Computed values

[ωB97X-D3(BJ)] gas-phase reaction Mo(MeCp)(CO)(NO) + Si(OH)(CH3)(OSiH3)2 → MoH(OSi(CH3)(OSiH3)2)(MeCp)(CO)(NO), second reactant: a molecular model of a silanol beside a methyl; surface modeled: a low-k organosilicate: Hirshfeld partial charge on the Mo atom of the first reactant = 0.43 e, length of the hydrogen–oxygen bond that reacts in the second reactant = 0.96 Å, H–O Mayer bond order in the second reactant (reacting bond) = 0.93